DFT results

With PBEsol + Landauer transport, we obtain for the Σ13 (31-40)[0001] symmetric tilt grain boundary in hcp Ru (remark: the same calculation in r2SCAN missed its lab check) a resistance-area product of 0.698 fΩ m², an average reflection probability R of 50.3 % and a specific Landauer conductance (per unit area) of 0.7201 ×10¹⁵ S/m².

With transition-state theory on optB88-vdW//r2SCAN+rVV10, we obtain for MoO2Cl2 adsorbed on bare Co(0001) (0.84 nm² cell) (remark: not checked against measurements) an Arrhenius activation energy for molecular desorption (250 °C) of 2.14 eV, a 150 °C rate constant for desorption as the intact molecule, as log10(k/s⁻¹) of -7.9, a 250 °C rate constant for desorption as the intact molecule, as log10(k/s⁻¹) of -3.0, a 350 °C rate constant for desorption as the intact molecule, as log10(k/s⁻¹) of 0.3 and a 450 °C rate constant for desorption as the intact molecule, as log10(k/s⁻¹) of 2.6.

Calculations on the gas-phase dissociation SO2I2 → SOI2 + O with CCSD(T)//ωB97X-D3(BJ) (remark: not checked against measurements) yield a dissociation energy at 0 K of 3.95 eV.

With r²SCAN, we obtain for lithium on a lattice site in W (space group Im-3m) a Bader charge on Li of 0.83 e, a magnetic moment on the Li atom of 0.0 Bohr magnetons, a relaxation volume of -2.4 Å^3 and a minimum Li-W distance of 2.75 angstrom.